First-principles data

Within HSE06 ΔSCF on r2SCAN geometries, an O atom (neighbours Ga at 1.84 Å (which has 4 O), Ga at 1.98 Å (4 O), Ga at 2.12 Å (5 O), Ga at 2.25 Å (5 O); 2.4 Å from the defect) at an O vacancy holding two H (charge 0; as two H on metals; the missing O was bonded to 3 Ga; nearest metals Ga at 1.7 Å, Ga at 1.9 Å, Ga at 2.1 Å, Zn at 2.9 Å and Ga at 3.0 Å) in amorphous Ga-Zn oxide (Ga:Zn = 5:1) (remark: not checked against measurements; a learned potential made the glass) is found to have a core-level O 1s binding-energy shift (relative to its element's mean in the defect-free film) of -0.64 eV.
Within r2SCAN ΔSCF, an O atom (neighbours Zn at 1.87 Å (which has 4 O), Ga at 1.87 Å (3 O), Zn at 1.91 Å (4 O); 2.42 Å from the defect) at an O vacancy (charge 0; the missing O was bonded to 1 Ga and 3 Zn; nearest metals Ga at 1.5 Å, Zn at 1.6 Å, Zn at 2.7 Å, Zn at 2.8 Å and Zn at 3.1 Å) in amorphous GaZnO_x (Ga/Zn = 1/5) (remark: not checked against measurements; a learned potential made the glass) is found to have a core-level O 1s binding-energy shift (relative to its element's mean in the defect-free film) of -0.29 eV.
Within r2SCAN ΔSCF on HSE06 geometries, an O atom (bonded to 2 Si at 1.65 to 1.69 Å with an angle of 144°; 1.1 Å from the defect's centre; 0.4 Å into the 4H-SiC from the interface at the Si face (0001) of 4H-SiC) at a C vacancy (charge 0; 1.3 Å into the 4H-SiC from the interface at the Si face (0001) of 4H-SiC) in a stack of SiO2 on the polar faces of 4H-SiC (remark: atoms' shifts narrowly missed their lab check; one small model of the interface; atoms move off their sites; includes this model's interface dipole) is found to have a core-level O 1s binding-energy shift (relative to the mean line inside the amorphous SiO2 without the defect) of -0.85 eV.
Within PBEsol ΔSCF on r2SCAN+rVV10 geometries, an O atom (in C13H17HfO; bonded to C and Hf) of reacted Hf(MeCp)2Me(OMe) (split into C13H17HfO (on O) and CH3 (on Cu)) on bare Cu2O(111) (coverage 0.81 per nm²) (remark: not checked against measurements; another termination may be more stable; the surface is metastable, as it has a lower form; includes a rearrangement of the slab; other products may be lower; less sure, as electrons probably drifted into a level that the hole pulls down) is found to have a core-level O 1s binding-energy shift (relative to O bonded to C and Hf in gaseous Hf(MeCp)2Me(OMe)) of -0.14 eV.
An O atom (neighbours Ga at 1.87 Å (which has 4 O), Ga at 1.94 Å (4 O), Ga at 2.07 Å (5 O), In at 2.43 Å (6 O); 3.42 Å from the defect) at an O vacancy holding one H (charge +1; as H on metal; the missing O was bonded to 1 In, 1 Ga and 2 Zn; nearest metals Zn at 1.9 Å, Zn at 1.9 Å, In at 2.2 Å, Ga at 2.5 Å and Ga at 3.6 Å) in a-InGaZnO (In:Ga:Zn = 1:4:1) was studied in r2SCAN ΔSCF (remark: not checked against measurements; a learned potential made the glass; without the cell's charged background, about 0.2 eV higher per unit of positive charge), where its core-level O 1s binding-energy shift (relative to its element's mean in the defect-free film) equals 0.87 eV.
Cl on O's site next to Si on Zr's site in monoclinic ZrO2 (P21/c) (charge +1, on the O site with 3 Zr at 2.05 to 2.16 Å, atom: O with 1 Si at 1.71 Å and 3 Zr at 2.14 to 2.32 Å, 1.7 Å from the defect) was studied in PBEsol ΔSCF on r2SCAN geometries (remark: such values missed their lab check), where its core-level O 1s binding-energy shift (relative to the same site in the perfect crystal) equals 1.01 eV and its core-level O 1s binding-energy shift (relative to the mean over O's sites in the perfect crystal) equals 1.23 eV.
Within r2SCAN ΔSCF on r2SCAN+rVV10 geometries, an O atom (bonded to N, and to Co of the surface) of intact adsorbed N2O on clean (0001) surface of cobalt (at a coverage of 1.19/nm²) (remark: not checked against measurements; at best metastable, as a reacted form is lower) is found to have a core-level O 1s binding-energy shift (relative to O bonded to N in gaseous N2O, after adding the adsorbate-free surface's work function) of -6.69 eV, an initial-state part of the O 1s shift (relative to O bonded to N in gaseous N2O, after adding the adsorbate-free surface's work function) of -1.49 eV and a final-state (screening) part of the O 1s shift (relative to O bonded to N in gaseous N2O, after adding the adsorbate-free surface's work function) of -5.20 eV.
An O atom (bonded to 3 Al at 1.73 to 1.82 Å; 3.3 Å from the defect's centre; 4.1 Å into the amorphous Al2O3 from the interface) at an O vacancy with 2 N in place of 2 O beside it (charge +5; spin moment 1 μB; 0.9 Å into the amorphous Al2O3 from the interface) in a stack of amorphous Al2O3 on amorphous InGaZn4O7 was studied in r2SCAN ΔSCF on HSE06 geometries (remark: atoms' shifts narrowly missed their lab check; one small model of the interface; the mean of any spin-split line; includes a wider rearrangement of the stack; atoms move off their sites), where its core-level O 1s binding-energy shift (relative to the same atom without the defect) equals 2.53 eV.
An O atom (in C3H7O; bonded to C, and to 3 Ta of the surface) of reacted iPrOH (split into C3H7O (on Ta) and H (on Ta)) on bare θ-TaN(0001), ending in Ta (at a coverage of 1.12/nm²) was studied in r2SCAN ΔSCF on r2SCAN+rVV10 geometries (remark: not checked against measurements; the surface is metastable, as it has a lower form; other products may be lower), where its core-level O 1s binding-energy shift (relative to O bonded to H and C in gaseous iPrOH, after adding the adsorbate-free surface's work function) equals -0.90 eV, its initial-state part of the O 1s shift (relative to O bonded to H and C in gaseous iPrOH, after adding the adsorbate-free surface's work function) equals 3.14 eV and its final-state (screening) part of the O 1s shift (relative to O bonded to H and C in gaseous iPrOH, after adding the adsorbate-free surface's work function) equals -4.04 eV.
An O atom (neighbours Ga at 1.84 Å (which has 4 O), Zn at 1.97 Å (3 O), In at 2.08 Å (4 O); 2.7 Å from the defect) at an O vacancy holding one H (charge +1; as H on metal; the missing O was bonded to 2 In and 1 Zn; nearest metals In at 2.0 Å, Zn at 2.1 Å, In at 2.1 Å, Zn at 2.9 Å and Ga at 3.6 Å) in a-InGaZnO (In:Ga:Zn = 2:1:2) was studied in HSE06 ΔSCF on r2SCAN geometries (remark: not checked against measurements; a learned potential made the glass; without the cell's charged background, about 0.2 eV higher per unit of positive charge), where its core-level O 1s binding-energy shift (relative to its element's mean in the defect-free film) equals 0.32 eV.
The O atom (of those within 4 Å) whose 1s level changes most at an O vacancy (charge 0) in a-InGaZnO (In:Ga:Zn = 2:3:1) was studied in HSE06 ΔSCF on r2SCAN geometries (remark: not checked against measurements; a learned potential made the glass; some sites may ionize in a larger cell; some sites include a lasting rearrangement of the glass), where its core-level O 1s binding-energy shift (relative to its element's mean in the defect-free film, mean over 32 sites) equals -0.16 eV, its core-level O 1s binding-energy shift (relative to its element's mean in the defect-free film, lowest of 32 sites) equals -1.08 eV, its core-level O 1s binding-energy shift (relative to its element's mean in the defect-free film, highest of 32 sites) equals 1.30 eV, its scatter (1σ) of the core-level O 1s binding-energy shift (over 32 sites) equals 0.56 eV, its core-level O 1s binding-energy shift (relative to its element's mean in the defect-free film, mean over the 6 sites where it's bonded to 2 In and 1 Ga) equals -0.56 eV and its core-level O 1s binding-energy shift (relative to its element's mean in the defect-free film, mean over the 3 sites where it's bonded to 2 In, 1 Ga and 1 Zn) equals 0.06 eV.
Within HSE06 ΔSCF, an O atom (bonded to 2 Si at 1.61 to 1.65 Å with an angle of 153°; 2.4 Å from the defect's centre; 0.3 Å into the amorphous Si4O5N2 from the interface) at interstitial H (charge -1; 1.0 Å into the Si from the interface) in a stack of (001)Si/Si4O5N2 structure (remark: atoms' shifts narrowly missed their lab check; one small model of the interface; a bond of the stack has broken) is found to have a core-level O 1s binding-energy shift (relative to the same atom without the defect) of -0.44 eV.
Within r2SCAN ΔSCF, an O atom (neighbours Ga at 1.86 Å (which has 3 O), In at 2.06 Å (5 O), In at 2.21 Å (5 O); 2.45 Å from the defect) at an O vacancy holding one H (charge -1; as H on metal; the missing O was bonded to 2 In and 2 Ga; nearest metals Ga at 1.8 Å, In at 2.3 Å, In at 2.6 Å, Ga at 3.4 Å and Ga at 3.5 Å) in amorphous InGaO_x (In/Ga = 3/1) (remark: not checked against measurements; a learned potential made the glass; the structure isn't a minimum in HSE06; it may ionize in a larger cell; metals trap two of the electrons, and in HSE06 such forms are almost never as stable as charge +1; includes a lasting rearrangement of the glass; without the cell's charged background, about 0.2 eV higher per unit of positive charge) is found to have a core-level O 1s binding-energy shift (relative to its element's mean in the defect-free film) of -0.18 eV.
Within HSE06 ΔSCF on r2SCAN geometries, an O atom (neighbours In at 2.05 Å (which has 5 O), In at 2.09 Å (6 O), In at 2.10 Å (4 O); 2.18 Å from the defect) at an O vacancy (charge +2; the missing O was bonded to 4 In; nearest metals In at 2.2 Å, In at 2.4 Å, In at 2.7 Å, In at 2.8 Å and In at 3.5 Å) in a-InGaZnO (In:Ga:Zn = 10:1:1) (remark: not checked against measurements; a learned potential made the glass; without the cell's charged background, about 0.2 eV higher per unit of positive charge) is found to have a core-level O 1s binding-energy shift (relative to its element's mean in the defect-free film) of 0.18 eV.
Within r2SCAN ΔSCF, the hydrogen–calcium complex (H_i–Ca_Y) in C-type Y2O3 (charge 0, on the Y site with 6 O at 2.28 Å, atom: O with 1 H at 0.99 Å, 3 Y at 2.34 to 2.62 Å, 1 Ca at 2.45 Å and 1 O at 2.80 Å, 1.0 Å from the defect) (remark: such values missed their lab check) is found to have a core-level O 1s binding-energy shift (relative to the perfect crystal) of 2.47 eV, an initial-state part of the O 1s shift (relative to the perfect crystal) of 1.68 eV and a final-state (screening) part of the O 1s shift (relative to the perfect crystal) of 0.79 eV.
An O atom (neighbours Ga at 1.88 Å (which has 4 O), In at 2.04 Å (4 O), In at 2.18 Å (5 O); 2.31 Å from the defect) at an O vacancy holding one H (charge +1; as H on metal; the missing O was bonded to 3 In and 1 Ga; nearest metals In at 2.0 Å, In at 2.1 Å, Ga at 2.4 Å, In at 2.6 Å and In at 3.8 Å) in amorphous InGaO_x (In/Ga = 1/1) was studied in HSE06 ΔSCF on r2SCAN geometries (remark: not checked against measurements; a learned potential made the glass; without the cell's charged background, about 0.2 eV higher per unit of positive charge), where its core-level O 1s binding-energy shift (relative to its element's mean in the defect-free film) equals 0.29 eV.
Within HSE06 ΔSCF on r2SCAN+rVV10 geometries, an O atom (bonded to C, and to Hf of the surface) of intact adsorbed Mo(CO)6 on HfO2(001) (monoclinic, clean surface) (at a coverage of 0.95/nm²) (remark: not checked against measurements; the surface is metastable, as it has a lower form; a bond of the surface opens) is found to have a core-level O 1s binding-energy shift (relative to O bonded to C in gaseous hexacarbonylmolybdenum) of -1.31 eV.
Within HSE06 ΔSCF, an O atom (bonded to 2 Si at 1.62 to 1.69 Å with an angle of 140°; 3.4 Å from the defect's centre; 1.0 Å into the amorphous SiO2 from the Si/SiO2 interface at the channel's upper face) at a Si dangling bond (backed by three Si) (charge -1; 0.2 Å into the Si from the Si/SiO2 interface at the channel's upper face) in a stack of ZrO2/SiO2/Si(001) (remark: atoms' shifts narrowly missed their lab check; one small model of the interface) is found to have a core-level O 1s binding-energy shift (relative to the mean line inside the amorphous SiO2 on the channel's upper face without the defect) of -1.18 eV.
Within HSE06 ΔSCF on r2SCAN geometries, an O atom (neighbours In at 2.11 Å (which has 5 O), In at 2.11 Å (5 O), In at 2.12 Å (5 O); 2.59 Å from the defect) at an O vacancy (charge +2; the missing O was bonded to 4 In; nearest metals In at 2.3 Å, In at 2.5 Å, In at 2.6 Å, Zn at 3.2 Å and In at 3.4 Å) in amorphous In-Ga-Zn oxide (In:Ga:Zn = 4:2:3) (remark: not checked against measurements; a learned potential made the glass; without the cell's charged background, about 0.2 eV higher per unit of positive charge) is found to have a core-level O 1s binding-energy shift (relative to its element's mean in the defect-free film) of -0.19 eV.
A surface O atom (bonded to 3 La, and to Zr of the adsorbate; 0.3 Å below the adsorbate-free surface's top heavy atom) beside the adsorbed product of the step O-Zr(NEtMe)3* + H2O → O-Zr(NEtMe)2(OH)* + HNEtMe (earlier: Zr(NEtMe)4 binds at O-H and loses NEtMe as HNEtMe) on (0001) face of hexagonal-phase La2O3 after hydroxylation, with OH at an areal density of 10.0 nm⁻² (at a coverage of 0.83/nm²) was studied in HSE06 ΔSCF on r2SCAN+rVV10 geometries (remark: its lab check passed, but had no case like this; one of several forms of this termination; the surface is metastable, as it has a lower form; the substrate's O line converged slowly; the product may have lower forms; a little less sure, as it converged slowly), where its core-level O 1s binding-energy shift (relative to the substrate's own line) equals 1.12 eV.
Within r2SCAN ΔSCF, an O atom (of a hydroxyl; neighbours Zn at 2.09 Å (which has 4 O), In at 2.19 Å (6 O), In at 2.36 Å (6 O); H at 0.987 Å; 0.99 Å from the defect) at interstitial H (charge -1; as a hydroxyl; nearest metals Zn at 2.5 Å, Ga at 2.7 Å, In at 2.7 Å, Zn at 2.7 Å and In at 2.9 Å) in a-InGaZnO (In:Ga:Zn = 3:1:1) (remark: a learned potential made the glass; it may ionize in a larger cell; metals trap two of the electrons, and in HSE06 such forms are almost never as stable as charge +1; without the cell's charged background, about 0.2 eV higher per unit of positive charge) is found to have a core-level O 1s binding-energy shift (relative to its element's mean in the defect-free film) of 0.40 eV.
An O atom (neighbours In at 2.07 Å (which has 4 O), In at 2.08 Å (5 O), In at 2.14 Å (6 O), In at 2.43 Å (6 O); 2.52 Å from the defect) at an O vacancy holding two H (charge 0; as two H on metals; the missing O was bonded to 2 In and 2 Zn; nearest metals Zn at 2.0 Å, In at 2.1 Å, Zn at 2.5 Å, In at 2.7 Å and In at 3.4 Å) in amorphous InZnO_x (In/Zn = 1/1) was studied in LAK ΔSCF on r2SCAN geometries (remark: not checked against measurements; a learned potential made the glass; the structure isn't a minimum in HSE06), where its core-level O 1s binding-energy shift (relative to its element's mean in the defect-free film) equals -0.19 eV.
An O atom (in a molecule with no bond to the surface; bonded to C and Si; one of 3 alike) of intact adsorbed (3-aminopropyl)triethoxysilane on β-Si3N4(0001) surface with 6.0 NH2 and 6.0 NH groups per nm² (at a coverage of 0.67/nm²) was studied in r2SCAN ΔSCF on r2SCAN+rVV10 geometries (remark: not checked against measurements), where its core-level O 1s binding-energy shift (relative to O bonded to C and Si in gaseous APTES) equals -0.62 eV, its initial-state part of the O 1s shift (relative to O bonded to C and Si in gaseous APTES) equals 0.19 eV and its final-state (screening) part of the O 1s shift (relative to O bonded to C and Si in gaseous APTES) equals -0.81 eV.
Within PBEsol ΔSCF on HSE06 geometries, an O atom (bonded to 2 Al at 1.71 to 1.75 Å and 1 In at 2.16 Å; 2.9 Å from the defect's centre; 0.9 Å into the amorphous In3GaZn2O8 from the interface) at an O vacancy (charge +2; 1.2 Å into the amorphous Al2O3 from the interface) in a stack of a-Al2O3-coated a-In3GaZn2O8 (remark: atoms' shifts narrowly missed their lab check; one small model of the interface; includes a wider rearrangement of the stack) is found to have a core-level O 1s binding-energy shift (relative to the mean line inside the amorphous In3GaZn2O8 without the defect) of 0.82 eV, an initial-state part of the O 1s shift (relative to the mean line inside the amorphous In3GaZn2O8 without the defect) of -0.20 eV and a final-state (screening) part of the O 1s shift (relative to the mean line inside the amorphous In3GaZn2O8 without the defect) of 1.02 eV.
An O atom (of a hydroxyl; neighbours In at 2.20 Å (which has 5 O), Zn at 2.26 Å (5 O), In at 2.40 Å (6 O); H at 1.005 Å; 1.0 Å from the defect) at interstitial H (charge +1; as a hydroxyl; nearest metals In at 2.5 Å, In at 2.6 Å, Ga at 2.6 Å, Zn at 2.7 Å and In at 2.7 Å) in a-InGaZnO (In:Ga:Zn = 2:1:3) was studied in LAK ΔSCF on r2SCAN geometries (remark: a learned potential made the glass; without the cell's charged background, about 0.2 eV higher per unit of positive charge), where its core-level O 1s binding-energy shift (relative to its element's mean in the defect-free film) equals 1.46 eV.
An O atom (of a hydroxyl; neighbours Zn at 1.96 Å (which has 4 O), In at 2.12 Å (6 O); H at 0.990 Å; 0.99 Å from the defect) at interstitial H (charge -1; as a hydroxyl; nearest metals In at 2.5 Å, Zn at 2.5 Å, In at 2.6 Å, In at 2.7 Å and In at 3.0 Å) in amorphous In-Zn oxide (In:Zn = 2:1) was studied in LAK ΔSCF on r2SCAN geometries (remark: a learned potential made the glass; it may ionize in a larger cell; metals trap two of the electrons, and in HSE06 such forms are almost never as stable as charge +1; without the cell's charged background, about 0.2 eV higher per unit of positive charge), where its core-level O 1s binding-energy shift (relative to its element's mean in the defect-free film) equals 0.54 eV.
Within HSE06 ΔSCF on r2SCAN+rVV10 geometries, an O atom (bonded to H and C; donating an H bond to N) of intact adsorbed acetylacetone (enol) on clean (10-10) surface of GaN (at a coverage of 1.01/nm²) (remark: not checked against measurements; at best metastable, as a reacted form is lower) is found to have a core-level O 1s binding-energy shift (relative to O bonded to H and C in gaseous Hacac) of -2.18 eV.
An O atom (bonded to 2 Ge at 1.75 to 1.87 Å with an angle of 106°; 2.2 Å from the defect's centre; 2.0 Å into the amorphous GeO2 from the interface) at interstitial H (charge -1; 0.1 Å into the amorphous GeO2 from the interface) in a stack of GeO2 on Ge(001) was studied in HSE06 ΔSCF (remark: atoms' shifts narrowly missed their lab check; one small model of the interface; includes a wider rearrangement of the stack; atoms move off their sites), where its core-level O 1s binding-energy shift (relative to the same atom without the defect) equals -1.07 eV.
Within HSE06 ΔSCF on HSE06+D3(BJ) geometries, an O atom (bonded to 3 Hf at 1.98 to 2.20 Å; 2.4 Å from the defect's centre; 2.6 Å into the amorphous HfO2 from the interface) at an O dangling bond (backed by three Hf) (charge -1; 1.6 Å into the amorphous HfO2 from the interface) in a stack of amorphous HfO2 on monolayer WS2 (remark: atoms' shifts narrowly missed their lab check; one small model of the interface) is found to have a core-level O 1s binding-energy shift (relative to the mean line inside the amorphous HfO2 without the defect) of -0.66 eV.
An O atom (of a hydroxyl; neighbours In at 2.16 Å (which has 6 O), In at 2.32 Å (6 O), In at 2.48 Å (6 O); H at 0.983 Å; 0.98 Å from the defect) at interstitial H (charge -1; as a hydroxyl; nearest metals In at 2.5 Å, In at 2.5 Å, Zn at 2.5 Å, In at 2.8 Å and In at 3.0 Å) in a-InGaZnO (In:Ga:Zn = 4:1:1) was studied in HSE06 ΔSCF on r2SCAN geometries (remark: a learned potential made the glass; metals trap two of the electrons, and in HSE06 such forms are almost never as stable as charge +1; includes a lasting rearrangement of the glass; without the cell's charged background, about 0.2 eV higher per unit of positive charge), where its core-level O 1s binding-energy shift (relative to its element's mean in the defect-free film) equals 1.09 eV.
Within HSE06 ΔSCF on r2SCAN geometries, the vacancy–calcium complex (VAl–CaAl) in α-Al2O3 (R-3c) (charge -2, atom: O with 1 O at 1.49 Å, 2 Al at 1.87 to 1.93 Å and 1 Ca at 2.16 Å, 1.8 Å from the defect) (remark: such values missed their lab check) is found to have a core-level O 1s binding-energy shift (relative to the perfect crystal) of 1.68 eV.
An O atom (neighbours In at 2.16 Å (which has 6 O), In at 2.19 Å (6 O), In at 2.19 Å (4 O), In at 2.35 Å (6 O); 2.59 Å from the defect) at interstitial H (charge -1; as H on metal; nearest metals In at 1.9 Å, In at 2.7 Å, In at 2.9 Å, In at 3.1 Å and In at 3.2 Å) in amorphous In2O3 was studied in HSE06 ΔSCF on r2SCAN geometries (remark: not checked against measurements; a learned potential made the glass; usually not the lowest form at this charge; without the cell's charged background, about 0.2 eV higher per unit of positive charge), where its core-level O 1s binding-energy shift (relative to its element's mean in the defect-free film) equals -0.07 eV.